DFT results

1. heavily aluminum-doped silicon (Fd-3m, 3.12% of sites substituted, 1.5×10²¹ cm⁻³), periodic dopants in charge state q = 0, undoped lattice parameters from r2SCAN, w/o SOC: LAK on r2SCAN geometries (remark: not checked against measurements) theoretical intrinsic band gap of the host material 1.137 eV
2. non-crystalline SiO<sub>2</sub> with 4.1 surface OH groups per square nanometer, Mo(C6H6)2 adsorbed on a full inhibitor layer of bis(dimethylamino)dimethylsilane (bound by SiMe2(NMe2)2 + H* → SiC4H12N* + C2H7N; 2.1 per nm²), 1.45 nm² supercell: transition-state theory on HSE06-D3(BJ)//r2SCAN+rVV10 (remark: not checked against measurements; a structure isn't fully relaxed; one patch of a glass that a learned potential made; the slab has a lower form; with estimated vibrations) Arrhenius E<sub>a</sub> for molecular desorption at 250 °C 0.68 eV, log10 of the first-order rate constant for molecular desorption in s⁻¹ at 150 °C 8.3, log10 of the first-order rate constant for molecular desorption in s⁻¹ at 250 °C 9.9, log10 of the first-order rate constant for molecular desorption in s⁻¹ at 350 °C 10.9
3. a 5-layer stack of WS2 in AbA CaC AbA BaB AcA stacking, sites lettered from the bottom, anions in capitals: optB86b-vdW (remark: not checked against measurements) separation of the closest atomic planes of layers 1 and 2 (numbered bottom to top) 3.068 angstrom, separation of the closest atomic planes of layers 2 and 3 (numbered bottom to top) 3.066 angstrom, separation of the closest atomic planes of layers 3 and 4 (numbered bottom to top) 3.074 angstrom, separation of the closest atomic planes of layers 4 and 5 (numbered bottom to top) 3.067 angstrom
4. reaction MoO<sub>2</sub>Br<sub>2</sub>(g) + e⁻ → MoOBr<sub>2</sub>⁺(g) + O(g) + 2e⁻: B2GP-PLYP-D3(BJ)//ωB97X-D3(BJ) (remark: not checked against measurements) thermochemical threshold E<sub>th</sub>(0 K) 15.13 eV
5. polar orthorhombic Hf<sub>0.5</sub>Zr<sub>0.5</sub>O<sub>2</sub> (space group Pca2_1) with 3.12% of the cations replaced by Ge and 3.12% by Ti, unstressed, one Hf<sub>15</sub>Zr<sub>15</sub>GeTiO<sub>64</sub> special quasi-random structure, single-domain, long axis labelled 1, positive 3 along the polarization relative to the fluorite parent phase: HSE06 (remark: not checked against measurements) elastic stiffness C<sub>44</sub> 86 GPa, elastic stiffness C<sub>55</sub> 64 GPa, elastic stiffness C<sub>66</sub> 110 GPa
6. acetylacetone (enol) adsorbed on fluorinated α-Al2O3(0001), with 15.3 bridging F per nm², non-dissociative adsorption, θ = 0.73 nm⁻²: r2SCAN+rVV10 d<sub>min</sub>(O_ads···Al_surf), nonbonded 3.42 angstrom
7. initially clean diamond(100)-(2×1) with symmetric dimers after adsorption of 7.9 F atoms per nm², reaction HF(g) → F(surface) + 1/2 H2(g), 1.01 nm² surface cell: RPBE//r2SCAN+rVV10 (remark: r2SCAN+rVV10 missed its lab check on metals; r2SCAN+rVV10's magnetism here may be an artefact) mean ΔE<sub>rxn</sub> from zero up to this coverage -0.78 eV
8. a free-standing (001) film of 6 cation layers cut from tetragonal (P42/nmc) ZrO2, indexed on a 3.6 × 3.6 × 5.2 Å cell, with 1 × (O replaced by 2 Cl) on each face per 26 Å² cell: HSE06 on r2SCAN+rVV10 geometries (remark: this method missed its lab check; it may have no barrier to the lower form; only metastable; the k-mesh can miss a band edge) ionisation energy from the bulk band edge (mean of both faces) 10.18 eV